Computed values

We ran RPBE on TaSCl3 (P-1) (compare: mixture) and found that its E_g (RPBE) is 2.20 eV.